Task: estimate the r2SCAN result for BaMgAsF [P4/nmm, tetragonal].
Answer: zz component of the F electric-field-gradient tensor in its principal axis system 0.22 ×10²¹ V/m² and quadrupole asymmetry parameter for fluorine 0.00

Task: estimate the r2SCAN result for FeIrAl2 [P4/mmm, tetragonal].
Answer: zz component of the Fe electric-field-gradient tensor in its principal axis system -4.99 ×10²¹ V/m², quadrupole asymmetry parameter for iron 0.00, zz component of the Al electric-field-gradient tensor in its principal axis system -0.61 ×10²¹ V/m², quadrupole asymmetry parameter for aluminum 0.00, absolute value of the nuclear quadrupole coupling constant of aluminum 2.17 MHz and max. NQR freq. (Al) 0.651 MHz

Q: What does r2SCAN give for LaScPt2Ga2 [P-3m1, trigonal]?
A: The zz component of the La electric-field-gradient tensor in its principal axis system is -8.58 ×10²¹ V/m², the quadrupole asymmetry parameter for lanthanum is 0.00, the absolute value of the nuclear quadrupole coupling constant of lanthanum is 42.7 MHz, the max. NQR freq. (La) is 9.15 MHz, the zz component of the Sc electric-field-gradient tensor in its principal axis system is 1.17 ×10²¹ V/m² and the quadrupole asymmetry parameter for scandium is 0.00.

Q: What does r2SCAN+U+rVV10 give for C12H14MnN4O14 [P-1]?
A: The zz component of the Mn electric-field-gradient tensor in its principal axis system is -4.30 ×10²¹ V/m², the quadrupole asymmetry parameter for manganese is 0.88, the absolute value of the nuclear quadrupole coupling constant of manganese is 34.3 MHz and the max. NQR freq. (Mn) is 9.27 MHz.

Q: What does r2SCAN give for WPt3 [Pmmn, orthorhombic]?
A: The zz component of the W electric-field-gradient tensor in its principal axis system is 4.12 ×10²¹ V/m² and the quadrupole asymmetry parameter for tungsten is 0.68.

Task: estimate the r2SCAN+rVV10 result for C16H14N4NiO6S4 [P-1, triclinic].
Answer: zz component of the Ni electric-field-gradient tensor in its principal axis system -12.9 ×10²¹ V/m², quadrupole asymmetry parameter for nickel 0.07, absolute value of the nuclear quadrupole coupling constant of nickel 50.5 MHz and max. NQR freq. (Ni) 25.3 MHz

Q: What does r2SCAN+rVV10 give for KTl2BSe3 [P21/m, monoclinic]?
A: The zz component of the K electric-field-gradient tensor in its principal axis system is -0.70 ×10²¹ V/m², the quadrupole asymmetry parameter for potassium is 0.86, the absolute value of the nuclear quadrupole coupling constant of potassium is 1.03 MHz, the max. NQR freq. (K) is 0.574 MHz, the zz component of the Tl electric-field-gradient tensor in its principal axis system is 9.09 ×10²¹ V/m² and the quadrupole asymmetry parameter for thallium is 0.78.

Task: estimate the r2SCAN+rVV10 result for Cs4La3CeS8 [R-3m, rhombohedral].
Answer: zz component of the La electric-field-gradient tensor in its principal axis system 6.69 ×10²¹ V/m², quadrupole asymmetry parameter for lanthanum 0.07, absolute value of the nuclear quadrupole coupling constant of lanthanum 33.3 MHz and max. NQR freq. (La) 7.14 MHz

Q: What does r2SCAN give for BiScS2 [R-3m, rhombohedral]?
A: The zz component of the Bi electric-field-gradient tensor in its principal axis system is 74.9 ×10²¹ V/m², the quadrupole asymmetry parameter for bismuth is 0.00, the absolute value of the nuclear quadrupole coupling constant of bismuth is 765 MHz, the max. NQR freq. (Bi) is 127 MHz, the zz component of the Sc electric-field-gradient tensor in its principal axis system is -0.48 ×10²¹ V/m² and the quadrupole asymmetry parameter for scandium is 0.00.

Q: What does r2SCAN give for ScNi5Sb [P4/mmm, tetragonal]?
A: The zz component of the Sc electric-field-gradient tensor in its principal axis system is 0.28 ×10²¹ V/m², the quadrupole asymmetry parameter for scandium is 0.00, the absolute value of the nuclear quadrupole coupling constant of scandium is 1.48 MHz, the max. NQR freq. (Sc) is 0.316 MHz, the zz component of the Sb electric-field-gradient tensor in its principal axis system is -2.00 ×10²¹ V/m² and the quadrupole asymmetry parameter for antimony is 0.00.

Q: What does r2SCAN give for Ca3Ag2Ga4 [C2/m]?
A: The zz component of the Ag electric-field-gradient tensor in its principal axis system is 16.0 ×10²¹ V/m² and the quadrupole asymmetry parameter for silver is 0.07.

Q: What does r2SCAN give for Sr2NiPdGa4 [Amm2, orthorhombic]?
A: The zz component of the Ni electric-field-gradient tensor in its principal axis system is -2.93 ×10²¹ V/m², the quadrupole asymmetry parameter for nickel is 0.56, the absolute value of the nuclear quadrupole coupling constant of nickel is 11.5 MHz, the max. NQR freq. (Ni) is 6.04 MHz, the zz component of the Pd electric-field-gradient tensor in its principal axis system is 8.11 ×10²¹ V/m² and the quadrupole asymmetry parameter for palladium is 0.18.

Task: estimate the r2SCAN+rVV10 result for BaHgGeSe4 [Ama2, orthorhombic].
Answer: zz component of the Ba electric-field-gradient tensor in its principal axis system 5.38 ×10²¹ V/m², quadrupole asymmetry parameter for barium 0.74, absolute value of the nuclear quadrupole coupling constant of barium 30.7 MHz, max. NQR freq. (Ba) 16.7 MHz, zz component of the Ge electric-field-gradient tensor in its principal axis system -2.71 ×10²¹ V/m² and quadrupole asymmetry parameter for germanium 0.57

Task: estimate the r2SCAN+rVV10 result for Ag2In2Te3Se [C2, monoclinic].
Answer: zz component of the Se electric-field-gradient tensor in its principal axis system -15.5 ×10²¹ V/m² and quadrupole asymmetry parameter for selenium 0.74

Q: What does r2SCAN+U give for SrLaNiRuO6 [Pc, monoclinic]?
A: The zz component of the Ru electric-field-gradient tensor in its principal axis system is -0.69 ×10²¹ V/m², the quadrupole asymmetry parameter for ruthenium is 1, the absolute value of the nuclear quadrupole coupling constant of ruthenium is 7.73 MHz and the max. NQR freq. (Ru) is 2.04 MHz.

Q: What does r2SCAN give for Rb3GdSb2O6 [P-3m1]?
A: The zz component of the Gd electric-field-gradient tensor in its principal axis system is -2.25 ×10²¹ V/m², the quadrupole asymmetry parameter for gadolinium is 0.00, the absolute value of the nuclear quadrupole coupling constant of gadolinium is 69.1 MHz, the max. NQR freq. (Gd) is 34.6 MHz, the zz component of the Sb electric-field-gradient tensor in its principal axis system is -30.3 ×10²¹ V/m² and the quadrupole asymmetry parameter for antimony is 0.00.